Computed values

Formula, Case, Method, Remark, Result
amorphous In-Ga oxide (In:Ga = 1:2), "In atom (neighbours O at 2.13, 2.15, 2.15, 2.18, 2.25 and 2.35 Å; nearest metal Ga at 3.07 Å; 4.85 Å from the defect) at an O vacancy (charge +1; the missing O was bonded to 2 In and 1 Ga; nearest metals Ga at 1.7 Å, In at 2.0 Å, In at 2.3 Å, Ga at 3.4 Å and Ga at 3.4 Å)", HSE06 on r2SCAN geometries, a learned potential made the glass; this form is never the stable one in HSE06, s contribution to the local spin moment in the PAW sphere 0.004 electrons; p component of the local spin magnetization in the PAW sphere 0.004 electrons; on-site d spin population (PAW sphere) 0.002 electrons
gaseous Rh(C2H5)ClI(CO)2, -, ωB97X-D3(BJ), -, magnitude of the dipole moment 1.96 D
bare TiN(100), "reaction AlMe3 → AlMe2* + Me* (AlMe3 = trimethylaluminium), 1.16 nm² cell", rev-vdW-DF2//r2SCAN+rVV10, r2SCAN+rVV10 missed its lab check on barriers, surface reaction barrier starting from the adsorbed state 1.51 eV; ΔE‡ relative to the separated reactants -0.28 eV
8-formula-unit anatase TiO2 cell containing 2 In_Ti and 2 F_O, "most stable configuration found, cell and ions fully relaxed, P-421m symmetry", HSE06 on r2SCAN+rVV10 geometries, not checked against measurements, calculated electronic band gap 3.7 eV
reaction MoO2Cl2(g) + 1/2 chd(g) → Mo(s) + 1/3 C6H6(g) + CO2(g) + 2 HCl(g), "chd: 1,3-cyclohexadiene", RPBE//rev-vdW-DF2, "this method missed its lab check, putting depositions too far uphill", "reaction energy without zero-point or thermal corrections 1.47 eV; ΔrG at 200 °C, pi = 1 bar for every gas 0.22 eV; ΔrG at 300 °C, pi = 1 bar for every gas 0.00 eV; ΔrG at 400 °C, pi = 1 bar for every gas -0.23 eV"
perovskite polymorph of CaTiO3, "(111) film at +2% biaxial strain, space group Pc", PBEsol, not checked against measurements, E(strained) − E(stress-free) 34.2 meV per formula unit; ⟨σ∥⟩ (tension positive) 5.0 GPa
vacuum-separated ZrO2 (001) slab containing 6 cation planes and constructed from the tetragonal structure (space group P42/nmc), "H2O adsorbed on both surfaces at 4 per 26 Å² each, indexed to lattice parameters 3.6, 3.6 and 5.2 Å", HSE06 on r2SCAN+rVV10 geometries, the same calculation in r2SCAN+rVV10 missed its lab check; it may have no barrier to the lower form; only metastable, "surface formation energy (mean of both faces, relative to the crystal and free H2O at 0 K) -0.5 J/m²; adsorption energy per H2O relative to the bare film (negative if favorable) -0.712 eV"
the fourth transition state in the aqueous cleavage of the Si-N bond of Si(NH2)3-N(SiH3)2 (a cluster model of silicon nitride) by HF2⁻ with NH4⁺, "3 further explicit waters, etchant at 1 mol/L, its parts already together, associative path; at this point: Si-N breaks and H transfer", ωB97M-V/SMD//B3LYP-D4, -, Si-N WBO (bond to leaving group) 0.09; IAO atomic charge at the Si centre 1.89 e; q_IAO(leaving N) -1.40 e
(20-21) twin in WC-type TaN, -, PBEsol, not checked against measurements; a lower structure may exist, specific grain boundary energy 2.621 J/m²
the reaction 2 Ni(EtCp)2(g) + 1/2 Si2Cl6(g) + 7/2 H2(g) → Ni2Si(s) + 4 EtCpH(g) + 3 HCl(g), EtCpH: 1-ethylcyclopentadiene, rev-vdW-DF2, "this method missed its lab check, putting depositions too far uphill", "reaction energy without zero-point or thermal corrections -1.27 eV; ΔrG at 200 °C, pi = 1 bar for every gas -1.99 eV; ΔrG at 300 °C, pi = 1 bar for every gas -2.18 eV; ΔrG at 400 °C, pi = 1 bar for every gas -2.38 eV"
the gas-phase dissociation Mo(CO)2(N2) → Mo(CO)(N2) + CO, -, PBE0-D3(BJ)//ωB97X-D3(BJ), not checked against measurements; a ground state's spin is unsure, bond dissociation energy at 0 K 2.36 eV
gas-phase reaction cyclo[C(CH(CH3)2)CH2CH2CH(CH3)CH2CH] → cyclo[C(CH(CH3)2)CHCH2CH(CH3)CHCH] + H2, -, PBE0-D3(BJ), the same calculation in ωB97M-V missed its lab check on main-group barriers, "enthalpy of activation at 298 K for a single step 247.1 kJ mol⁻¹; S(TS) − S(reactants) at 298 K and 1 bar, single step -6 J/(mol K)"